First-principles data

Calculations on orthorhombic I (Cmce) with r2SCAN+rVV10 yield a C11 of 19.1 GPa, a C12 of 5.2 GPa, a C13 of 0.0 GPa, a C22 of 23.8 GPa, a C23 of 22.9 GPa and a C33 of 45.2 GPa.
Calculations on triclinic C20H25NO5 (P1) with r2SCAN+rVV10 yield a C24 of 2.8 GPa, a C25 of -0.9 GPa, a C26 of -1.4 GPa, a C34 of 3.0 GPa, a C35 of -0.4 GPa and a C36 of -0.6 GPa.
Calculations on K2Fe(SO4)2·2H2O (P-1) with r2SCAN+U yield a C11 of 62.4 GPa, a C12 of 19.6 GPa, a C13 of 41.7 GPa, a C22 of 62.1 GPa, a C23 of 19.6 GPa and a C33 of 86.5 GPa.
Calculations on h-Fe3O4 (Cmcm) with r2SCAN+U yield a C44 of 77.9 GPa, a C55 of 47.4 GPa and a C66 of 72.0 GPa.
With r2SCAN, we obtain for monoclinic PuH2CP2O6 (C2/m) a C11 of 77.0 GPa, a C12 of 22.8 GPa, a C13 of 13.0 GPa, a C22 of 153 GPa, a C23 of 46.4 GPa and a C33 of 84.1 GPa.
Calculations on Y2Ga3Si2 (C2/m) with r2SCAN yield a C11 of 176 GPa, a C12 of 46.3 GPa, a C13 of 30.7 GPa, a C22 of 150 GPa, a C23 of 60.1 GPa and a C33 of 141 GPa.
Calculations on Ni5Ir (C2/m) with r2SCAN yield a C11 of 377 GPa, a C12 of 188 GPa, a C13 of 145 GPa, a C22 of 325 GPa, a C23 of 186 GPa and a C33 of 386 GPa.
Calculations on tetragonal V2NiGe (P4/mmm) with r2SCAN yield a C11 of 181 GPa, a C12 of 183 GPa, a C13 of 127 GPa, a C33 of 316 GPa, a C44 of 117 GPa and a C66 of 114 GPa.
With r2SCAN, we obtain for Ti3C (Immm) a C44 of 93.0 GPa, a C55 of 0.2 GPa and a C66 of 91.0 GPa.
Calculations on Ag3Ga4 (P-1) with r2SCAN yield a C45 of -0.3 GPa, a C46 of -0.1 GPa and a C56 of 8.1 GPa.
Calculations on orthorhombic YPd3O6 (Cmmm) with r2SCAN yield a C44 of 38.1 GPa, a C55 of 52.4 GPa and a C66 of 86.1 GPa.
With r2SCAN, we obtain for orthorhombic RhZn2 (Cmcm) a C11 of 213 GPa, a C12 of 131 GPa, a C13 of 132 GPa, a C22 of 238 GPa, a C23 of 98.6 GPa and a C33 of 288 GPa.